At the LDA against the same mixture relaxed again level, Nb2RuB2 (space group P4/mnc) (compare: mixture) shows a LDA decomposition energy (compound minus competing-phase mixture) of 32 meV per atom.

At the LDA against the same mixture relaxed again level, monoclinic BaBi$_2$ (space group P2$_1$/m) (compare: mixture) shows a LDA decomposition energy (compound minus competing-phase mixture) of -12 meV per atom.

At the LDA against the same mixture relaxed again level, orthorhombic MnFe$_2$Ge$_3$ (space group Cmmm) (compare: mixture) shows a LDA decomposition energy (compound minus competing-phase mixture) of -149 meV per atom.

According to LDA against the same mixture relaxed again, rhombohedral Ni$_4$Sb$_3$Te$_5$ (space group R3) (compare: mixture) has a LDA decomposition energy (compound minus competing-phase mixture) of 25 meV per atom.

At the LDA against the same mixture relaxed again level, ZrTa2B4 (space group Immm) (compare: mixture) shows a LDA decomposition energy (compound minus competing-phase mixture) of 22 meV per atom.

At the LDA against the same mixture relaxed again level, cubic ScHf$_3$N$_4$ (space group Pm$\bar{3}$m) (compare: mixture) shows a LDA decomposition energy (compound minus competing-phase mixture) of -6 meV per atom.

At the LDA against the same mixture relaxed again level, orthorhombic ordered Hf$_{0.5}$Ti$_{0.5}$O$_2$ (space group P2$_1$2$_1$2) (compare: mixture) shows a LDA decomposition energy (compound minus competing-phase mixture) of 56 meV per atom.

At the LDA against the same mixture relaxed again level, tetragonal Ti$_4$N$_5$ (space group I4/m) (compare: mixture) shows a LDA decomposition energy (compound minus competing-phase mixture) of 65 meV per atom.

According to LDA against the same mixture relaxed again, Fe7InN2 (space group Fm-3m) (compare: mixture) has a LDA decomposition energy (compound minus competing-phase mixture) of 33 meV per atom.